Computed values

crystal  space group  functional  crystal density [g/cm^3]  E_hull (compound itself excluded from the hull) [meV/atom]  atomisation energy per atom [eV atom⁻¹]
rhombohedral BeK₄As₂  R3̄m  r2SCAN+rVV10  2.22  -54  2.51